r2SCAN run on HgTa8 in I4/mmm, tetragonal finished: density of states within about 0.2 eV of the Fermi energy = 0.756 states/eV per atom